{"formula": "Fe₃CoPtNi", "sg": "P4mm", "xc": "WC", "magnetization M [μB/atom]": 1.80}
{"formula": "HfVSeTe₃", "sg": "Pm", "case": "on the lattice of HfNbSeTe3", "xc": "r2SCAN+rVV10", "magnetization M [μB/atom]": 0.24}
{"formula": "V₃NbCo₂", "sg": "P4/mmm", "xc": "r²SCAN", "magnetization M [μB/atom]": 0.59}
{"formula": "LuCu₂O₄", "sg": "I4₁/a", "case": "+2% uniaxial strain along [001], other dimensions held", "xc": "r²SCAN", "magnetization M [μB/atom]": 0.14}